crystal  space group  case  method  remark  density of electronic states g(E) within roughly 0.4 eV on either side of the Fermi level [states/eV per atom]
Ba1 Ni2 Sb1 Sn1  No. 129  Mg on the Sn site (Mg(Sn)), 25% Mg doping  DFT-HSE06  -  0.512
Al6 Ir1 Si2  No. 157  Ag on the Ir site (Ag(Ir)), 1-in-6 replacement  HISS  doubtful  0.208
Ge4 Ni2 Zr3  No. 12  -  rev-vdW-DF2  -  0.508
Ag3 Au1 Pt2  No. 164  Pb on the Ag site (Pb(Ag)), 1-in-18 replacement  DFT-HSE06  -  0.331
Ir2 Mg1 Sc3  No. 123  Ca on the Mg site (Ca(Mg)), 1-in-4 replacement  EV93  -  0.618
Ta1 Ti1  No. 123  -  DFT-PBEsol  -  1.649
As17 P6 Sb1 Ta12  No. 8  -  DFT-r2SCAN  -  0.128
Mg1 Sc4 Zr1  No. 123  -  DFT-PBEsol  -  1.444